Calculated properties

crystal & space group & system & theory & result \\
\hline
beta-Si3N4 & P63/m & Mg on Si's site next to interstitial H, charge -1, atom: N with 2 Si at 1.65 Å and 1 Mg at 1.91 Å, 1.9 Å from the defect & r2SCAN & N Bader charge q (ground state) -2.29 e; defect-induced change in the Bader charge on nitrogen 0.02 e \\
the reaction ZnF* → Zn* + F* on Ru(0001) & - & - & harmonic transition-state theory on RPBE//rev-vdW-DF2 & log₁₀ of the forward rate constant k$_{f}$ (s⁻¹) at 200 °C 5.1; log₁₀ of the forward rate constant k$_{f}$ (s⁻¹) at 300 °C 6.3; log₁₀ of the forward rate constant k$_{f}$ (s⁻¹) at 400 °C 7.2; log10 of the backward rate constant in site⁻¹ s⁻¹ at 300 °C and unit coverages 11.1 \\